First-principles data

At the r²SCAN+rVV10 level, tetragonal Sr₄EuCl₁₀ (I4/mmm, #139) shows a volume per atom of 27.9 Å³ per atom.

According to r2SCAN, Ti2Rh3Sn (P-3m1) has a volume per atom of 15.6 Å³ per atom.

According to r2SCAN, tetragonal Y₂ScAgN (P4/mmm, #123) has a volume per atom of 20.4 Å³ per atom.

According to r²SCAN+U, tetragonal ZrTaVO₆ (P4₂nm, #102) has a volume per atom of 11.7 Å³ per atom.

At the r2SCAN level, tetragonal TaFe₂Rh (P4/mmm, #123) shows a volume per atom of 13.6 Å³ per atom.

At the r2SCAN level, Lu5Sn3O (I4/mcm) shows a volume per atom of 23.8 Å³ per atom.

At the r2SCAN level, monoclinic La₄Ni₂Pd (Cc, #9) shows a volume per atom of 25.6 Å³ per atom.

According to r²SCAN+U, trigonal Sr₃Ti₂TaO₉ (P3̄m1, #164) has a volume per atom of 12.4 Å³ per atom.